compound; space group; system; theory; calculated band gap [eV]
Rb3Cd2Cl7; I4/mmm; (001) surface, 13.1 Å film; HISS+SOC; 4.51
Y2Sb (yttrium antimonide); I4/mmm; -; HISS+SOC; 0.00